Simulation summary

* elemental rhodium (Fm-3m), substitutional Ar on the Rh site at the 1/2⟨110⟩ edge dislocation, b = 1/2⟨110⟩, ξ ∥ ⟨112⟩, (111) glide plane, defect repeated periodically every 9.3 Å along the line: DFT-PBEsol Ar nearest-neighbour distance in bulk 2.74 Å, Löwdin partial charge of Ar in bulk material 0.33 e